PW91 predicts that Al substituting for Cd (site 2 of 2) in MgCd2Zn3O6 [P3m1] (1 in 6) (remark: doubtful: it includes the strain energy of another functional's geometry) has a substitutional energy of -4.57 eV.
mBJ predicts that ordered Sn0.5Ge0.5Se1.5S0.5 [P1] has a calculated band gap of 2.12 eV.